Calculations on a neutral Si-site vacancy (site 1 of 3) in GeSi3C3Sn (space group P3m1) (32-atom cell, from the pure elements) with LDA yield an energy of formation of 4.1 eV. Calculations on the (0001) surface of beta-Si3N4 (space group P6_3/m) (7.3 Å film) with PBE+D3(BJ) yield an ionisation energy of 5.6 eV. Calculations on the (11-20) surface of K2PtSi2 (space group P-3m1) (11.5 Å film) with r2SCAN yield an E_vac − E_CBM of 3.4 eV. With r2SCAN, we obtain for a two-dimensional crystal of ordered Hf0.5Zr0.5STe0.5Se0.5 (remark: doubtful: it includes the strain energy of another functional's geometry) an E_mix (reference: HfZrS2Se2 and HfZrS2Te2 sheets of the same type) of 1.654 meV atom⁻¹. Calculations on 3C-AlN with HSE06@PBE yield a calculated bandgap of 4.6 eV. As measured, it has a band gap of 5.4 eV (zincblende, 298 K). Calculations on the (110) surface of Cs2Ni3Se4 (space group Fmmm) (10.8 Å film) with PET-OMat-S (machine-learned potential) yield a surface energy per unit area of 0.6 J m⁻². With LDA, we obtain for GaB3Sb2P2 (space group Cmm2) a highest zone-center phonon frequency of the computed cell of 651.4 1/cm and a formation energy referenced to the P-43m phases of GaB3P4 and GaB3Sb4 of 104.9 meV atom⁻¹. Calculations on a neutral Sn-on-Zr antisite in ZrSnSe4 (space group P-3m1) (24-atom cell, from the pure elements) with PBE+D3(BJ) yield an energy of formation of 3.4 eV. Calculations on a neutral Mg-site vacancy (site 2 of 3) in Mg3Zn4O7 (space group R3m) (42-atom cell) with PBE+D3 (remark: doubtful: the moment doesn't fit the electron count, so bands are partly filled on this k-mesh) yield a total spin magnetic moment of the cell of 1.855 μB and a maximum atom-resolved spin moment of 0.468 μB. With rSCAN, we obtain for a neutral Sb-on-Li antisite in LiSb (space group P4/mmm) (32-atom cell, Li-rich) (remark: doubtful: it includes the strain energy of another functional's geometry) an energy of formation of 3.1 eV. Calculations on the (110) surface of zinc-blende AlP (9.7 Å film) with PBEsol yield an E_vac − E_CBM of 4.8 eV. With PBE, we obtain for O substituting for N (next to 3 Si) in Ge3Si3N8 (space group R3) (1 in 16) (remark: doubtful: it includes the strain energy of another functional's geometry) a substitution energy E_sub of 0.3 eV.